Calculated properties

TlHgPF6 (space group Cm) / r²SCAN+rVV10 / average volume per atom 16.1 Å³ per atom
Ba2Mn2AlF11 (space group P32) / r²SCAN+U / average volume per atom 14.2 Å³ per atom